Calculated properties

Crystal, Space group, Case, Theory, Remark, Result
Mn2GeBr6, C2/m, "Cu_Mn center, 1 out of 8", r²SCAN+rVV10, -, lattice constant a 16.72 Å; lattice constant b 3.882 Å; lattice constant c 7.780 Å; mean distance from the doped site to its 6 nearest neighbours 2.624 Å; change in volume per atom -0.387 %
La3FeAu(010), C2/m, 7.7 Å slab, HSE06 hybrid DFT, -, calculated band gap 0.00 eV
Ca3RhGa3Ge2, P-62m, "(10-10) surface, 17.8 Å film", optB88-vdW, -, density of states within about 0.2 eV of the Fermi level 0.603 states/eV per atom
SnSb2Te4, R-3m, -, HSE06 hybrid DFT, -, calculated widest gap near the Fermi level 0.531 eV; calculated gap between filled and empty levels 0.531 eV
LaYS3, P21/m, "P substituting for S (5-fold site), 1 in 24", DFT (PBEsol), -, calculated gap between filled and empty levels 0.171 eV; calculated widest gap near the Fermi level 0.264 eV
Zn2Mo3O8, P63mc, "Cr_Zn center (4-fold site), 1 out of 4", r2SCAN meta-GGA, doubtful: this method may have relaxed the cell to another structure than the given one, lattice constant a 5.758 Å; lattice constant c 10.34 Å; mean distance from the doped site to its 4 nearest neighbours 1.868 Å; change in volume per atom -0.250 %
Nb3WC4, R-3m, "Ta_W center, 1 out of 4", HSE06 hybrid DFT, -, density of states within about 0.4 eV of the Fermi level 0.294 states/eV per atom
Ta5VCN5, P3m1, "Va_Ta^{0} center (site 4 of 5), vs. pure elements, 48 atoms/cell", HSE06 hybrid DFT, doubtful: it includes the strain energy of another functional's geometry, formation energy 4.35 eV
Pb3O4, P42/mbc, "B_O center (site 1 of 2), 1 out of 16", mBEEF, -, net spin moment of the cell 0.999 μB; largest spin moment on one atom 0.235 μB
Fe4Pd5, I4/mmm, -, r²SCAN+rVV10, -, magnetic moment 1.61 μB/atom
perovskite SrHfS3(100), Pnma, 7.0 Å slab, vdW-DF3-opt1, -, electron affinity 4.09 eV
B2 RhGa(110), -, 6.4 Å slab, GAM, doubtful: it includes the strain energy of another functional's geometry, surface energy 1.55 J/m2